According to r2SCAN meta-GGA, an ordered alloy with Zn on 1 of 16 Ru sites in Ru (space group P63/mmc) (neutral Ru15Zn cell of symmetry P-6m2) (remark: good to about 1 Å³) has a volume change per Zn atom (from the pure host) of 0.4 Å³.